DFT results

Formula	Case	Method	Result
HF-modified H-Si(111) (originally one H on each top Si, 5.2 HF/nm² added)	recoil ejection of H from the surface, one trajectory with 4.168 eV imparted along the outward normal to H lying 1.44 Å below the uppermost atom and held to the surface by 1 H-Si bond, 1.15 nm² surface cell at 0 K	r2SCAN molecular dynamics	vertical rise Δz of H at 68.38 fs 3.52 Å
Ge(100)-(2×1), with one SH and one H on each dimer, and every SH on the same side of the row	recoil ejection of H from the surface, kick along the outward normal to the H atom, which has 1 H-Ge bond to the surface and lies 0.89 Å below the highest atom, 1.28 nm² cell at 0 K, one trajectory after a recoil of 3.314 eV	r2SCAN molecular dynamics	vertical rise Δz of H at 2.26 fs 0.53 Å; vertical rise Δz of H at 5.28 fs 1.05 Å; vertical rise Δz of H at 9.8 fs 1.56 Å; vertical rise Δz of H at 16.14 fs 2.05 Å